{"compound": "CsCl-type ScIr", "method": "optB86b-vdW", "net magnetic moment μ [μB per atom]": 0.00}